DFT results

r²SCAN gives CaSrSn2O6 (space group Fm-3m) a density of 5.782 g/cm³, a mean distance to the nearest neighbour of 2.190 Å, a lattice constant a of 8.091 Å and a mean distance from the Ca site to its 12 nearest neighbours of 2.861 Å.